Computed values

1. Al₃Co [P4/mmm, #123], neutral Al monovacancy (13-fold site), supercell of 32 atoms: SCAN density of states within about 0.4 eV of the Fermi level 0.445 states/eV per atom